{"compound": "Cu2PH", "space_group": "P-6m2", "system": "at 6 GPa", "method": "r2SCAN", "a-axis lattice constant [Å]": 3.769, "lattice constant c [Å]": 4.222, "crystallographic density D_x [g/cm3]": 5.085, "average distance from each atom to its closest neighbor [Å]": 2.111, "Cu-site bond length averaged over the 5 nearest neighbours [Å]": 2.150}
{"compound": "Cs2Ag4Cl4IBr", "space_group": "Pm", "system": "-1.6% uniaxial strain along [001]", "method": "PBEsol", "a-axis lattice constant [Å]": 7.784, "b lattice parameter [Å]": 5.761, "lattice constant c [Å]": 8.676, "crystallographic density D_x [g/cm3]": 4.699, "average distance from each atom to its closest neighbor [Å]": 2.741, "smallest first-neighbour distance of silver [Å]": 2.551}
{"compound": "Y4Cr6Pt7", "space_group": "R-3m", "method": "PBE", "a-axis lattice constant [Å]": 12.02, "lattice constant c [Å]": 7.399}
{"compound": "MnBi2P2I2", "space_group": "R-3m", "system": "-1% biaxial strain in the (0001) plane", "method": "rev-vdW-DF2", "a-axis lattice constant [Å]": 4.007, "lattice constant c [Å]": 41.23, "crystallographic density D_x [g/cm3]": 6.852, "average distance from each atom to its closest neighbor [Å]": 2.876, "smallest first-neighbour distance of phosphorus [Å]": 2.669, "longest P–neighbour distance in the first coordination sphere [Å]": 2.829}
{"compound": "TiGe3O8", "space_group": "C2/m", "method": "PBEsol", "a-axis lattice constant [Å]": 8.930, "b lattice parameter [Å]": 5.824, "lattice constant c [Å]": 4.467, "crystallographic density D_x [g/cm3]": 5.629, "average distance from each atom to its closest neighbor [Å]": 1.896, "β angle of the conventional unit cell [degrees]": 90.19}
{"compound": "Pt2Al3", "space_group": "P-3m1", "method": "r2SCAN", "a-axis lattice constant [Å]": 4.207, "lattice constant c [Å]": 5.194, "crystallographic density D_x [g/cm3]": 9.828, "average distance from each atom to its closest neighbor [Å]": 2.513, "smallest first-neighbour distance of platinum [Å]": 2.496, "longest Pt–neighbour distance in the first coordination sphere [Å]": 2.983, "lab value": "a = 4.208, c = 5.172 Å (Ni2Al3 type); Pt2Al3 (phase not stated): density 9.862 g/cm³ (phase stable below 1794 K, X-ray)"}
{"compound": "Cu2InAlO4", "space_group": "P-3m1", "method": "PBEsol", "a-axis lattice constant [Å]": 3.064, "lattice constant c [Å]": 11.52, "crystallographic density D_x [g/cm3]": 5.903, "average distance from each atom to its closest neighbor [Å]": 1.892, "smallest first-neighbour distance of copper [Å]": 1.834, "longest Cu–neighbour distance in the first coordination sphere [Å]": 1.842}
{"compound": "In3Al2BN6", "space_group": "Cm", "method": "PBE", "a-axis lattice constant [Å]": 17.20, "b lattice parameter [Å]": 3.278, "lattice constant c [Å]": 5.223, "crystallographic density D_x [g/cm3]": 5.563, "average distance from each atom to its closest neighbor [Å]": 1.855, "β angle of the conventional unit cell [degrees]": 91.37}